* unsupported 5-cation-layer ZrO2 (211) slab cleaved from the antipolar Pbca phase, 10.1 x 5.3 x 5.1 Å reference cell for hkl, uncovered surfaces: one-shot HSE06 on r2SCAN+rVV10 orbitals and geometries (remark: not checked against measurements; the k-mesh can miss a band edge) ionisation energy (mean of both faces) 7.80 eV, electron affinity averaged over both surfaces 2.61 eV, theoretical bandgap (counting any surface states) 5.19 eV
* freestanding Hf0.5Zr0.5O2 membrane with (110) faces and 8 cation layers, derived from the monoclinic P21/c polymorph, alternating Hf/Zr planes, under +3% in-plane biaxial strain, no adsorbates: one-shot HSE06 on r2SCAN+rVV10 orbitals and geometries (remark: this method missed its lab check; the k-mesh can miss a band edge) ionisation potential from the bulk valence band maximum averaged over the two faces 6.83 eV
* unsupported 6-cation-layer HfO2 (010) slab cleaved from the antipolar Pbca phase, orientation given for a 10.0 × 5.2 × 5.0 Å bulk cell, each surface carrying 2 adsorbed H2O per 50 Å²: one-shot HSE06 on r2SCAN+rVV10 orbitals and geometries (remark: not checked against measurements; sensitive to the arrangement of H; the k-mesh can miss a band edge) ionisation energy (mean of both faces) 7.83 eV, electron affinity averaged over both surfaces 1.79 eV, theoretical bandgap (counting any surface states) 6.04 eV